First-principles data

transition-state theory on HSE06-D3(BJ)//r2SCAN+rVV10 run on amorphous SiO2 surface bearing 4.1 OH groups per nm², MoOF4 adsorbed on a full inhibitor layer of (dimethylamino)trimethylsilane (bound by SiMe3(NMe2) + H* → SiC3H9* + C2H7N; 2.8 per nm²), supercell area 1.45 nm², p_gas = 10 Pa (remark: not checked against measurements; one patch of a glass that a learned potential made; the slab has a lower form; with estimated vibrations) finished: log10 of the equilibrium fractional coverage by the intact molecule, ignoring reactions (400 °C) = -8.8